crystal, system, functional, remark, result
reaction Ir(MeCp)(cod)* → Ir(MeCp)* + cod* on Ir(111) precovered with 0.6 (MeCp) per nm², "1.61 nm² cell, cod: 1,5-cyclooctadiene", harmonic transition-state theory on optB88-vdW//rev-vdW-DF2, "the same calculation in rev-vdW-DF2 missed its lab check on clean surfaces' barriers; DFT didn't follow the whole path; may be too fast, as any rise to the separated fragments isn't counted", "log10(kf/s⁻¹) at 200 °C -6.6; log10(kf/s⁻¹) at 300 °C -3.1; log10(kf/s⁻¹) at 400 °C -0.7; base-10 logarithm of the reaction probability per incident gas molecule at 300 °C, if not blocked by the layer -8.9"
bond cleavage in Si2H6* yielding SiH3SiH2* and H* on the Co/Si-terminated (100) facet of CoSi decorated with Si adatoms at 13.7 nm⁻², 1.17 nm² cell, harmonic transition-state theory on rev-vdW-DF2, this method missed its lab check on clean surfaces' barriers, log10(kf/s⁻¹) at 200 °C 7.4; log10(kf/s⁻¹) at 300 °C 8.1; log10(kf/s⁻¹) at 400 °C 8.7; log10 of the backward rate constant in site⁻¹ s⁻¹ at 300 °C and unit coverages -0.2; reactive sticking coefficient at 300 °C (log10) -3.6